crystal & space group & system & method & remark & result \\
\hline
Ir_4 on TiN(111):O, with O in all sites of the next N layer & - & most stable structure that is 3D or stands on the surface & r2SCAN+rVV10 & an idealized termination & shortest Ir-Ir bond length in the cluster 2.30 Å; shortest adsorbate–O(surface) distance 2.03 Å; cluster charge by Bader (QTAIM) partitioning 0.52 e; net spin magnetisation of the cluster by Hirshfeld partitioning 3.8 Bohr magnetons; adhesion energy relative to the free cluster frozen in its supported geometry (positive = bound) 3.04 eV \\
Pt & Fm3̄m & silicon on the platinum sublattice at the γus configuration for (111) slip by 1/6[112̄] & r²SCAN & not checked against measurements & segregation energy at the site closest to the fault plane (negative = bound) -0.110 eV; Δγ per 1% of sites (dilute random solution estimate) -9.4 mJ/m² \\
aqueous conversion of [Hf(OH)(H2O)7]³⁺ (square antiprismatic, singlet) to [Hf(OH)(H2O)6]³⁺ (pentagonal bipyramidal, singlet) & - & stoichiometry completed with H₂O(l) & ωB97M-V/SMD//B3LYP-D4 with 12 explicit outer waters and a learned potential's vibrations & not checked against measurements; unsure by about 10 kJ/mol & standard Gibbs energy change (ΔG°, 25 °C) 15.0 kJ mol⁻¹ \\
Ti adatom on freestanding monolayer buckled arsenene & - & - & HSE06 & such sites, shapes and spins missed their lab check & total spin moment, charge state +1 1 Bohr magnetons; nearest-neighbour Ti–As distance in charge state +1 2.51 Å; Bader partial charge on the Ti atom, cell charge +1 1.42 e; total spin moment, charge state 0 0.0 Bohr magnetons; nearest-neighbour Ti–As distance in charge state 0 2.38 Å; Bader partial charge on the Ti atom, cell charge 0 1.46 e \\
rutile TiO₂ with 1 Ti replaced by Sn in a supercell of 8 formula units & - & pseudomorphic (101) film on MoO₂, P1 symmetry & LDA & not checked against measurements; for one orientation of the dopants & ΔE_strain relative to the unstrained structure 76.1 meV per formula unit; average in-plane stress (tensile positive) 9.7 GPa; basal-parameter misfit strain imposed on the film plane (+ tensile, − compressive) 5.17 %; in-plane epitaxial strain applied through c (positive for tension) -6.60 % \\
the reaction SiHCl2* → SiCl2* + H* on Co/Si-terminated CoSi(100) & - & - & rev-vdW-DF2 & this method missed its lab check; the top lies below the separated reactants or products & transition-state energy relative to the adsorbed reactant 0.20 eV \\
non-crystalline SiO₂ with 4.1 surface OH groups per square nanometer & - & reaction O-H* + HfCp(NMe2)3 → O-Hf(C5H5)(NMe2)2* + HNMe2 (HfCp(NMe2)3 = (cyclopentadienyl)tris(dimethylamido)hafnium) at a full inhibitor layer of (dimethylamino)trimethylsilane (bound by SiMe3(NMe2) + H* → SiC3H9* + C2H7N; 2.8 per nm²), less one molecule per cell,, supercell area of 1.45 nm² & rev-vdW-DF2//r2SCAN+rVV10 & not checked against measurements; one patch of a glass that a learned potential made; the slab has a lower form & transition-state energy referenced to the reactants at infinite separation -0.44 eV; ETS − EIS, with the adsorbed state as initial state (IS) 0.25 eV; inhibitor-induced shift in transition-state energy (inhibited minus uninhibited surface, each at its best site) 1.02 eV; final-state energy with products adsorbed, relative to reactants at infinite separation -0.77 eV; reaction energy from the separated reactants to the separated products -0.85 eV \\
O vacancy in amorphous In–Ga–Zn–O with a cation ratio In:Ga:Zn of 1:3:2 & - & S5 (168-atom structural model) & HISS + transition-state theory with r2SCAN prefactors & a learned potential made the glass; not checked against measurements & log10 of the defect diffusion coefficient in cm²/s for charge state +2 at 100 °C -23.6; log10 of the defect diffusion coefficient in cm²/s for charge state +2 at 200 °C -18.9; log10 of the defect diffusion coefficient in cm²/s for charge state +2 at 300 °C -15.7; log10 of the defect diffusion coefficient in cm²/s for charge state +2 at 400 °C -13.5 \\
baddeleyite-type HfO₂ & - & lithium substitutional on hafnium, charge -2, spin 1/2, about C1 symmetry, nucleus: Hf with 7 O at 2.04 to 2.22 Å, 2.21 Å from the atom with the most spin & HSE06 & this charge is never the stable one & spin-up minus spin-down electron count in the atom's Voronoi cell -0.011 electrons; net p-electron spin within the atom's projector augmented-wave sphere -0.001 electrons; d-orbital spin population in the atom's PAW sphere -0.012 electrons \\
diamond cubic Si & Fd-3m & Ge on Si's site next to Zn on Si's site, charge +1, spin 3/2, about C3v symmetry, nucleus: Si with 4 Si at 2.36 Å, 6.01 Å from the atom with the most spin, mean of 3 alike & PBEsol on HSE06 geometries & the ground state is unsure; probably depends on the cell's size; sensitive to the k-mesh; the isotropic part lacks core polarization & ²⁹Si isotropic hyperfine coupling constant -2.68 MHz; anisotropic part b of the silicon-29 hyperfine interaction (where A∥ = a + 2b) -1.26 MHz \\
gas-phase addition reaction of MoO₂Cl₂ with HI giving MoO(OH)Cl₂I & - & - & ωB97M-V//ωB97X-D3(BJ) & not checked against measurements & ΔHr(T = 298 K) 7.7 kJ mol⁻¹; Gibbs free energy change for the reaction at 100 °C and 1 bar 58.7 kJ mol⁻¹; Gibbs free energy change for the reaction at 200 °C and 1 bar 72.5 kJ mol⁻¹; Gibbs free energy change for the reaction at 300 °C and 1 bar 86.3 kJ mol⁻¹; Gibbs free energy change for the reaction at 400 °C and 1 bar 99.9 kJ mol⁻¹ \\
phosphosilicate glass (PSG) with P:Si = 1:8 (Si₃₂P₄O₇₄ model) & - & reaction Si-O + HF → Si-F + H-O of one molecule with one Si-O bond, a single 1.63 Å bond, picked for its low product energy, between the attacked Si (bound to 4 O) and the leaving O (bound to 2 Si, bond angle 156°) & rev-vdW-DF2 on r2SCAN+rVV10 geometries & not checked against measurements; the glass is a bond-switching model & initial-state energy (molecule next to the bond) referenced to the free gas and the bare glass 0.12 eV \\
reaction CpH* → (Cp)* + H* on Ni/Si-terminated NiSi(010) (axes b < a < c) & - & - & optB88-vdW//rev-vdW-DF2 & not checked against measurements & reaction energy with each species adsorbed separately 0.06 eV \\
the aqueous cleavage of the Al-O bond of Al(OH)F(H2O)-OAl(OH)2(H2O) (a cluster model of Al2O3) by acid hydrolysis with H3O⁺ & - & 3 further explicit waters, etchant at 1 mol/L, hydrolysis & ωB97M-V/SMD//B3LYP-D4 & this method missed its lab check; the change with temperature is unreliable; the metal has fewer neighbors than in many solids, so may react far more easily than its film; the metal may hold too few waters; ωB97M-V's barriers on metals are below measured ones; forms with a further bridge, which can be much lower, were left out & Gibbs free energy barrier at 80 °C (largest rise from the reactants or any preceding minimum) 65.4 kJ mol⁻¹; lg(k/s⁻¹) per bond from Eyring theory at 80 °C and c(etchant) = 1 mol/L 3.2; Gibbs free energy barrier at 160 °C (largest rise from the reactants or any preceding minimum) 69.3 kJ mol⁻¹; lg(k/s⁻¹) per bond from Eyring theory at 160 °C and c(etchant) = 1 mol/L 4.6 \\
single Ir adatom on Rh(111) with both in-plane lattice constants reduced by 3% & - & - & transition-state theory on r2SCAN+rVV10 with PBEsol's prefactor & not checked against measurements; the program warned about an electronic state; functionals disagree on its spin; the slab's magnetism may be an artefact & per-path rate constant for hopping in the lowest-barrier direction at 25 °C 1.6e+09 s⁻¹; per-path rate constant for hopping in the lowest-barrier direction at 100 °C 6.6e+09 s⁻¹; per-path rate constant for hopping in the lowest-barrier direction at 250 °C 3.3e+10 s⁻¹; per-path rate constant for hopping in the lowest-barrier direction at 400 °C 8.1e+10 s⁻¹ \\
the gas-phase dissociation BCl2(dmae) → BCl2 + dmae & - & dmae: 2-dimethylaminoethoxo & B2GP-PLYP-D3(BJ)//ωB97X-D3(BJ) & not checked against measurements & D_0 6.41 eV \\